DFT results

Zr4SiC2P (P-6m2, #187) / MS-PBEl / enthalpy of formation: -1.0 eV atom⁻¹
LiGeP (R3m, #160) / PET-OMat-S (machine-learned potential) / enthalpy of formation: -0.3 eV atom⁻¹
Cu2MgSiSeTe3 (Cm) / HSE06 / enthalpy of formation: -0.5 eV atom⁻¹
Cu2AuAgCa2Si4 (C222, #21) / rev-vdW-DF2 / enthalpy of formation: -0.4 eV atom⁻¹
Zn5MgS4Se2 (P3m1, #156) / r2SCAN+rVV10 (remark: doubtful: it includes the strain energy of another functional's geometry) / enthalpy of formation: -1.0 eV atom⁻¹
ordered Sn0.125Ge0.625Si0.25 (Cmm2, #35) / r2SCAN / enthalpy of formation: 0.1 eV atom⁻¹
Sr2Sb2O2S3 (C2/m, #12) / r2SCAN / enthalpy of formation: -1.7 eV atom⁻¹
ordered Mg0.5Cd0.5S0.75Se0.25 (P3m1, #156) / r2SCAN / enthalpy of formation: -1.2 eV atom⁻¹
Al2Cd2CaSe6 (P1, #1) / MS1 (remark: doubtful: it includes the strain energy of another functional's geometry) / enthalpy of formation: -1.0 eV atom⁻¹
Rb2H2S (C2/c, #15) / PBEsol / enthalpy of formation: -0.6 eV atom⁻¹
Cu2GeSe2Te (Imm2) / PET-OMAD-S (machine-learned potential) / enthalpy of formation: -0.2 eV atom⁻¹
LaCuGa (Imm2) / r2SCAN-L (remark: doubtful: it includes the strain energy of another functional's geometry) / enthalpy of formation: -0.5 eV atom⁻¹
BaBiBS4 (C2/m) / r2SCAN / enthalpy of formation: -1.1 eV atom⁻¹
CsSiH3 (P21/m) / LDA / enthalpy of formation: -0.2 eV atom⁻¹
HIrS2 (P3m1, #156) / PET-OMat-S (machine-learned potential) / enthalpy of formation: -0.3 eV atom⁻¹
SnSi2Ge3 (P3m1) / PET-OMAD-S (machine-learned potential) / enthalpy of formation: 0.1 eV atom⁻¹
RbKNaP (P63mc) / PET-OMat-S (machine-learned potential) / enthalpy of formation: -0.3 eV atom⁻¹
ZrScInAl (I4/mmm) / WC (remark: doubtful: it includes the strain energy of another functional's geometry) / enthalpy of formation: -0.4 eV atom⁻¹
HfGa2 (Cmcm) / PBEsol / enthalpy of formation: -0.4 eV atom⁻¹
PtTa (Cmcm, #63) / PET-OMat-S (machine-learned potential) / enthalpy of formation: -0.6 eV atom⁻¹
RhTa (P2/m, #10) / r2SCAN / enthalpy of formation: -0.5 eV atom⁻¹
ZnPtZr4 (Cmmm, #65) / TM (remark: doubtful: it includes the strain energy of another functional's geometry) / enthalpy of formation: -0.4 eV atom⁻¹
Pd4Mg3Al (I4/mmm) / HSE06 / enthalpy of formation: -0.9 eV atom⁻¹
NaBiS2 (R-3m) / WC / enthalpy of formation: -0.5 eV atom⁻¹